We ran transition-state theory on optB88-vdW//r2SCAN+rVV10 on the reaction [C5H14NSi]* + Ru(EtCp)2 → EtCp* + [C5H14NSi]Ru(EtCp)* (Ru(EtCp)2 = bis(ethylcyclopentadienyl)ruthenium) at a full inhibitor layer of (dimethylamino)trimethylsilane (bound by SiMe3(NMe2) → SiC5H14N* + ½ H2; 1.9 per nm²) on bare Ru(0001) surface (lateral cell area 1.57 nm², under 10 Pa of gas) (remark: not checked against measurements; from a constrained structure, not a true saddle; with estimated vibrations) and found that its decadic logarithm of the rate coefficient in s⁻¹ for reaction out of the adsorbed state at 250 °C is -31.2.
When the reaction [C3H4F3S]* + HfCl4 → Cl* + [C3H4F3S]HfCl3 at a full inhibitor layer of CF3C2H4SH (bound by CF3C2H4SH + OH* → C3H4SF3* + H2O; 3.3 per nm²), less one molecule per cell, on amorphous HfO2 surface bearing 6.7 OH groups per nm² (lateral cell area 1.19 nm², under 10 Pa of gas) is calculated with transition-state theory on HSE06-D3(BJ)//r2SCAN+rVV10 (remark: not checked against measurements; from a constrained structure, not a true saddle; one patch of a glass that a learned potential made; the constraint may raise the top; the products lie above the transition state; with estimated vibrations), the decadic logarithm of the rate coefficient in s⁻¹ for reaction out of the adsorbed state at 250 °C is -4.3.